Q: What does r2SCAN + spin-orbit coupling give for positive charge carriers (holes) in Sr2LiSi3 (#70) (remark: The undoped crystal's own electrons and holes change the coefficient by 10 μV/K or more up to 10²⁰ per cm³ at 300 K, up to 10²⁰ at 600 K and up to 10²¹ at 900 K, and the second set's often at heavier doping and lower temperature too. Those values, of which some even have their sign reversed, hang on the gap, and on giving electrons and holes the same relaxation time. r2SCAN usually makes a gap too narrow. HSE06 gives these bands no gap)?
A: The Seebeck coefficient at 300 K (doping 1e+18 per cm³) is 25 μV/K, the Seebeck coefficient at 300 K (doping 1e+19 per cm³) is 45 μV/K, the Seebeck coefficient at 300 K (doping 1e+20 per cm³) is 129 μV/K and the Seebeck coefficient at 300 K (doping 1e+21 per cm³) is 45 μV/K.